r²SCAN run on orthorhombic ordered W₀.₅Mo₀.₅GeSi in Cmmm, neutral vacancy on the Ge sublattice, periodic cell with 36 atoms finished: mean outward shift of the defect site's first shell of neighbours = -0.056 Å, largest shift of a host atom = 0.250 Å
GGA-PBEsol run on cubic Cs₂GeCl₆ in Fm3̄m, neutral vacancy on the Ge sublattice, periodic cell with 36 atoms finished: mean outward shift of the defect site's first shell of neighbours = -0.049 Å, largest shift of a host atom = 0.715 Å
GGA-PBE run on tetragonal GdRuPdSi₂ in I4̄m2, neutral Si antisite on the Pd site, periodic cell with 25 atoms finished: mean outward shift of the defect site's first shell of neighbours = 0.029 Å, largest shift of a host atom = 0.055 Å
GGA-PBE run on orthorhombic ordered AgNaCl₁.₅Br₀.₅ in Pmm2, neutral Cl antisite on the Br site, biaxial ε∥ = +2.4%, (001) plane in the ordered lattice's basis, cell size 32 atoms finished: mean outward shift of the defect site's first shell of neighbours = -0.074 Å, largest shift of a host atom = 0.097 Å
GGA-PBEsol run on rhombohedral InFe₃O₆ in R3, neutral Fe antisite on the In site, periodic cell with 40 atoms finished: mean outward shift of the defect site's first shell of neighbours = -0.066 Å, largest shift of a host atom = 0.163 Å
GGA-PBE run on tetragonal NbW₂ in I4/mmm, neutral vacancy on the Nb sublattice, periodic cell with 27 atoms finished: mean outward shift of the defect site's first shell of neighbours = -0.029 Å, largest shift of a host atom = 0.032 Å
r²SCAN+D3(BJ) run on trigonal ordered GaTe₀.₇₅Se₀.₂₅ in P3m1, neutral Ga antisite on the Te site (site 2 of 3), periodic cell with 32 atoms finished: mean outward shift of the defect site's first shell of neighbours = 0.028 Å, largest shift of a host atom = 0.072 Å
GGA-PBE run on zinc blende AlP, neutral Al antisite on the P site, periodic cell with 54 atoms finished: mean outward shift of the defect site's first shell of neighbours = 0.151 Å, largest shift of a host atom = 0.151 Å
r²SCAN run on monoclinic TiWAl₆ in C2/m, neutral W antisite on the Al site (next to 8 Al, 1 Ti and 3 W), periodic cell with 24 atoms finished: mean outward shift of the defect site's first shell of neighbours = -0.022 Å, largest shift of a host atom = 0.073 Å
GGA-PBEsol run on ScGaN2 in P3m1, neutral Ga vacancy, 36-atom cell finished: mean outward shift of the defect site's first shell of neighbours = 0.285 Å, largest shift of a host atom = 0.354 Å
PBE+D3(BJ) run on 2H-TaS₂, neutral vacancy on the S sublattice, periodic cell with 24 atoms finished: mean outward shift of the defect site's first shell of neighbours = 0.177 Å, largest shift of a host atom = 0.411 Å
PBE+D3(BJ) run on trigonal HfSnS₄ in P3̄m1, neutral Hf antisite on the Sn site, periodic cell with 24 atoms finished: mean outward shift of the defect site's first shell of neighbours = -0.013 Å, largest shift of a host atom = 0.016 Å